- CsAgCl3 (space group I4/mmm): r2SCAN+rVV10 shortest Ag–Cl distance 2.44 Å, shortest Cs–Cl distance 3.60 Å
- In3AsTe3 (space group Cm), holes in the valence band: r2SCAN with spin–orbit coupling (remark: The undoped crystal's own electrons and holes change the coefficient by 10 μV/K or more up to 10¹⁸ per cm³ at 300 K, up to 10¹⁹ at 600 K and up to 10²⁰ at 900 K, and the second set's often at heavier doping and lower temperature too. Those values, of which some even have their sign reversed, hang on the gap, and on giving electrons and holes the same relaxation time. r2SCAN usually makes a gap too narrow. HSE06 gives these bands a gap of 0.37 eV) thermopower at 900 K for a doping level of 1e+18 cm⁻³ -66 uV/K, thermopower at 900 K for a doping level of 1e+19 cm⁻³ -9 uV/K, thermopower at 900 K for a doping level of 1e+20 cm⁻³ 198 uV/K, thermopower at 900 K for a doping level of 1e+21 cm⁻³ 67 uV/K
- DyCrTeO6 (space group P-31c): r2SCAN+U and HSE06 static dielectric constant κ 12.0
- MgZnSe2 (space group P-4m2), XPS Mg 2p3/2 signal: HSE06 binding energy E_B (E_VBM = 0) 48.95 eV